DFT (PBE) gives the (110) surface of diamond-cubic Ge in Fd-3m (6.0 Å film, hydrogen-capped) a surface energy relative to the bulk and H2 molecules of 0.239 J/m².